First-principles data

We ran DFT (LDA) on Cu1 Te2 Y1 (space group #122) (remark: doubtful: it includes the strain energy of another functional's geometry) and found that its formation energy is -0.60 eV per atom.
When Ga4Se2Te3S (space group P1) is calculated with PET-OMat-S (machine-learned potential), the formation energy is -0.44 eV per atom.